In the lab, MgO (Fm-3m) shows a band gap of 7.8 eV (direct). magnesium oxide (MgO) (space group P42/mnm) was studied in HSE06@PBE, where its computed lowest direct bandgap equals 5.120 eV.